Simulation summary

formula  symmetry  case  theory  remark  result
AgBi3O4Br2  #38  neutral Br vacancy (20-fold site), 30-atom simulation cell  r²SCAN+D3(BJ)  -  theoretical widest gap near the Fermi level 1.843 eV; theoretical gap between filled and empty levels 0.000 eV
barium iron tantalate (Ba2FeTaO6)  #225  -  HISS  not the ground state  theoretical widest gap near the Fermi level 3.817 eV; theoretical gap between filled and empty levels 3.817 eV; largest spin moment on one atom 4.292 μB
beta-selenious anhydride  #26  Cu substitutional on Se (site 1 of 2), substituted fraction x = 1/16  HISS  doubtful: the cell's symmetry or starting geometry may have kept it from a lower structure  theoretical widest gap near the Fermi level 2.640 eV; theoretical gap between filled and empty levels 2.640 eV; net spin moment of the cell 3 μB; largest spin moment on one atom 1.106 μB
BaSiP2O8  #12  As substitutional on P, substituted fraction x = 1/8  HSE06  -  theoretical widest gap near the Fermi level 6.927 eV; theoretical gap between filled and empty levels 6.927 eV